Simulation summary

Task: estimate the r2SCAN result for tetragonal In₂GaP₂As (I4mm, #107).
Answer: enthalpy of formation -0.03 eV atom⁻¹

Task: estimate the GAM result for tetragonal Zr₂CoIn₈ (P4/mmm, #123).
Answer: enthalpy of formation -0.08 eV atom⁻¹

Task: estimate the MS2 result for LaN (Fm-3m) (on the lattice of ThN).
Answer: calculated band gap 0.00 eV

Q: What does DD-r2SCANH give for monoclinic CaMgZn₂Se₄ (Pm, #6) (remark: doubtful: a label or description may not fit the structure that was computed)?
A: The calculated band gap is 2.82 eV.